Compound & Case & Functional & Remark & Result \\
\hline
gas-phase reaction RhH(CO)4 + PH3 → Rh(PH2)(CO)4 + H2 & - & ωB97M-V on a saddle from the learned potential OrbMol-v2 & not checked against measurements; DFT didn't confirm this saddle & Eel(TS) − ΣE_el(isolated reactants) for the singlet path 327.1 kJ/mol \\
ligand-exchange pathway from RhF6 + AlI3 to RhF5I + AlFI2 in the gas phase & - & ωB97M-V on a saddle from the learned potential OrbMol-v2 & not checked against measurements; DFT didn't confirm this saddle & transition-state electronic energy relative to the separated reactants (quartet path, step 2 of 2) -478.0 kJ/mol \\
the gas-phase ligand exchange VCl4 + AlI3 → VCl3I + AlClI2 & - & PBE0-D3(BJ) on a saddle from the learned potential OrbMol-v2 & not checked against measurements; DFT didn't confirm this saddle & relative electronic energy of the doublet TS (separated reactants = 0) -52.8 kJ/mol \\
gas-phase ligand exchange Pt(CH3)2(cod) + Al(N(CH3)2)3 → Pt(N(CH3)2)(CH3)(cod) + Al(N(CH3)2)2(CH3) & cod: 1,5-cyclooctadiene & r2SCAN-D4 on a saddle from the learned potential OrbMol-v2 & not checked against measurements; DFT didn't confirm this saddle & Eel(TS) − ΣE_el(isolated reactants) for the singlet path 2.5 kJ/mol \\
reaction of VCl4 with Si2H6 to form V(SiH3)Cl3 and SiH3Cl in the gas phase & - & PBE0-D3(BJ) on a saddle from the learned potential OrbMol-v2 & not checked against measurements; DFT didn't confirm this saddle & relative electronic energy of the doublet TS (separated reactants = 0) 128.2 kJ/mol \\
the gas-phase protolysis IrClF5 + HCl → IrCl2F4 + HF & - & ωB97M-V on a saddle from the learned potential OrbMol-v2 & not checked against measurements; DFT didn't confirm this saddle; strong spin-orbit coupling is left out & transition-state electronic energy relative to the separated reactants (quartet path, step 1 of 2) 6.1 kJ/mol \\
reaction of RhCl3 with Si2Cl6 to form Rh(SiCl3)Cl2 and SiCl4 in the gas phase & - & r2SCAN-D4 on a saddle from the learned potential OrbMol-v2 & not checked against measurements; DFT didn't confirm this saddle; a ground state's spin is unsure & Eel(TS) − ΣE_el(isolated reactants) for the singlet path 60.4 kJ/mol \\
the gas-phase silylation CrO2Cl2 + SiH2Cl2 → CrO2(SiHCl2)Cl + HCl & - & ωB97M-V on a saddle from the learned potential OrbMol-v2 & not checked against measurements; DFT didn't confirm this saddle & Eel(TS) − ΣE_el(isolated reactants) for the singlet path 135.9 kJ/mol \\
ligand-exchange pathway from HfI4 + Zn(C2H5)2 to Hf(C2H5)I3 + Zn(C2H5)I in the gas phase & - & PBE0-D3(BJ) on a saddle from the learned potential OrbMol-v2 & not checked against measurements; DFT didn't confirm this saddle & Eel(TS) − ΣE_el(isolated reactants) for the singlet path -42.3 kJ/mol \\
gas-phase oxidative addition Cu(hfac) + HCl → CuH(hfac)Cl & hfac: hexafluoroacetylacetonate & ωB97M-V on a saddle from the learned potential OrbMol-v2 & not checked against measurements; DFT didn't confirm this saddle & transition-state electronic energy relative to the separated reactants, triplet path 277.2 kJ/mol \\
gas-phase reaction IrHF5 + H2 → IrH2F4 + HF & - & ωB97M-V on a saddle from the learned potential OrbMol-v2 & not checked against measurements; DFT didn't confirm this saddle; a far lower saddle may exist; strong spin-orbit coupling is left out & transition-state electronic energy relative to the separated reactants (doublet path, step 2 of 2) 21.5 kJ/mol \\
vapor-phase SiCl2 insertion into a bond of Ti(CH3)Cl3 producing Ti(SiCl3)(CH3)Cl2 & - & PW6B95-D3(BJ) on a saddle from the learned potential OrbMol-v2 & not checked against measurements; DFT didn't confirm this saddle & Eel(TS) − ΣE_el(isolated reactants) for the singlet path -24.1 kJ/mol \\
gas-phase abstraction Rh(CH3NC(CH3)NCH3)(CO)2 + F → Rh(CH3NC(CH2)NCH3)(CO)2 + HF & Me-amd: N,N'-dimethylacetamidinate & r2SCAN-D4 on a saddle from the learned potential OrbMol-v2 & not checked against measurements; DFT didn't confirm this saddle & relative electronic energy of the doublet TS (separated reactants = 0) -140.4 kJ/mol \\
gas-phase protolysis Ir(cod)Cp + HCl → Ir(cod)Cl + CpH & cod: 1,5-cyclooctadiene & ωB97M-V on a saddle from the learned potential OrbMol-v2 & not checked against measurements; DFT didn't confirm this saddle & Eel(TS) − ΣE_el(isolated reactants) for the singlet path 97.5 kJ/mol \\
the gas-phase oxidative addition Ru(tmm)(CO)2 + Cl2 → Ru(tmm)Cl2(CO)2 & tmm: trimethylenemethane & PW6B95-D3(BJ) on a saddle from the learned potential OrbMol-v2 & not checked against measurements; DFT didn't confirm this saddle & Eel(TS) − ΣE_el(isolated reactants) for the singlet path 5.6 kJ/mol \\
formation of CrO(OH)Cl2I from CrO2Cl2 and HI via gas-phase addition & - & r2SCAN-D4 on a saddle from the learned potential OrbMol-v2 & not checked against measurements; DFT didn't confirm this saddle & Eel(TS) − ΣE_el(isolated reactants) for the singlet path 32.3 kJ/mol \\